Calculated properties

crystal & space group & theory & result \\
\hline
KAuCl2 & C2/m & GGA-PBEsol & static dielectric constant 3.8 \\
FrAg3S2 & P-3m1 & r2SCAN+SOC & formation energy -0.53 eV/atom \\